First-principles data

polar orthorhombic (Pca21) Hf0.5Zr0.5O2 with Ca on 6.25% of the cation sites and compensating vacancies on 3.12% of the O sites, (111) film at +2% biaxial strain, one quasi-random Hf15Zr15Ca2O62 cell, uniform polarization reversal with oxygen crossing the cation planes, through Pbcm / r2SCAN+rVV10 / transition-state volume per cation: 34.07 Å³ / calculated energy band gap (at the transition state): 3.8 eV
Be-Zr co-doped h-BN-like AlN (12.5% Be, 12.5% Zr of cation sites), constrained to be planar, fully relaxed, single Al36Be6Zr6N48 SQS / r2SCAN+rVV10 / cell volume per cation: 20.34 Å³ / c/a: 1.298
polar o-phase (Pca21) Hf0.75Zr0.25O2 containing uncompensated O vacancies at a site concentration of 6.25%, 0 GPa, one Hf24Zr8O60 quasirandom supercell, spatially uniform +P to −P switching, tetragonal pathway / r2SCAN+rVV10 / transition-state volume per cation: 33.09 Å³ / calculated energy band gap (at the transition state): 0.6 eV
layered hexagonal (held flat) AlN with Zn on 16.7% of the cation sites and Ti on 16.7% of the cation sites, clamped to the wurtzite phase's (0001) plane at +3% biaxial strain, one quasi-random Al32Zn8Ti8N48 cell / r2SCAN+rVV10 / cell volume per cation: 20.03 Å³ / c/a: 1.337 / half the trace of the in-plane stress tensor (tensile positive): -11.2 GPa
ZrO2 (orthorhombic, Pca21, polar) with 1.56% of the anions replaced by Se, uniform switching with interconversion of polar and spacer layers, Zr32O63Se supercell, no external stress / r2SCAN+rVV10 / transition-state volume per cation: 34.73 Å³ / calculated energy band gap (at the transition state): 3.6 eV
Zn-Hf co-doped h-BN-like AlN (16.7% Zn, 16.7% Hf of cation sites), constrained to be planar, film constrained in plane to the (0001) net of the wurtzite phase, equibiaxial strain -2%, alloy modeled by one Al32Zn8Hf8N48 SQS / r2SCAN+rVV10 / cell volume per cation: 20.48 Å³ / c/a: 1.514 / half the trace of the in-plane stress tensor (tensile positive): -36.2 GPa
Li-Hf codoped zincblende AlN with 12.5% and 25% of the cations replaced, respectively, fully relaxed, single Al30Hf12Li6N48 SQS / r2SCAN+rVV10 / cell volume per cation: 23.32 Å³
polar orthorhombic (Pca21) Hf0.25Zr0.75O2 with Mg on 6.25% of the cation sites and compensating vacancies on 3.12% of the O sites, stress-free, one quasi-random Zr23Hf7Mg2O62 cell, uniform polarization reversal through the tetragonal structure / r2SCAN+rVV10 / transition-state volume per cation: 33.47 Å³ / calculated energy band gap (at the transition state): 4.4 eV
Pca2₁ HfO2 with 12.5% Cr on cation sites, compensated by vacancies on 3.12% of O sites, unstressed, one Hf28Cr4O62 SQS, uniform polarization inversion, SA-type oxygen displacement across the cation planes, Pbcm structure on the path / r2SCAN+rVV10 (remark: includes an atom's hop to another site) / transition-state volume per cation: 32.49 Å³ / calculated energy band gap (at the transition state): 1.9 eV
wurtzite-structure ZnO containing 16.7 at.% lithium and 16.7 at.% aluminum relative to total cations, zero stress, single Zn32Li8Al8O48 SQS, lowest-energy unconstrained switching path found, 48 f.u. reversed / r2SCAN+rVV10 / transition-state volume per cation: 22.63 Å³ / lattice parameter ratio c/a of the transition-state structure: 1.588 / calculated energy band gap (at the transition state): 1.4 eV
rs-Al0.67Sc0.33N with 4.17 cation% Zn and 4.17 cation% Si, fully relaxed, single Al28Sc16Si2Zn2N48 SQS / r2SCAN+rVV10 / cell volume per cation: 18.76 Å³
Pca2_1 Hf0.5Zr0.5O2:(La,Gd) with 6.25% La and 6.25% Gd on the cation sublattice and 3.12% charge-compensating V_O on the O sublattice, unstressed, one Hf14Zr14La2Gd2O62 SQS, uniform polarization inversion, SA-type oxygen displacement across the cation planes, Pbcm structure on the path / r2SCAN+rVV10 (remark: 4f levels left out) / transition-state volume per cation: 34.18 Å³ / calculated energy band gap (at the transition state): 3.7 eV
layered hexagonal (held flat) AlN with Li on 2.08% of the cation sites and Hf on 4.17% of the cation sites, stress-free, one quasi-random Al45Hf2LiN48 cell / r2SCAN+rVV10 / cell volume per cation: 19.80 Å³ / c/a: 1.259
polar orthorhombic (Pca21) ZrO2 with Sr on 6.25% of the cation sites and Ta on 12.5% of the cation sites, stress-free, one quasi-random Zr26Ta4Sr2O64 cell / r2SCAN+rVV10 / cell volume per cation: 34.27 Å³ / ⟨δ_polar⟩ of the anions from fluorite sites: 0.255 Å
polar Pca2₁ phase of ZrO2 with 3.12 cat.% Sc and H on 1.56% of anion sites, fully relaxed, single Zr31ScO63H SQS / r2SCAN+rVV10 / cell volume per cation: 33.85 Å³ / ⟨δ_polar⟩ of the anions from fluorite sites: 0.286 Å
zinc blende ZnS, stress-free / r2SCAN+rVV10 / cell volume per cation: 38.69 Å³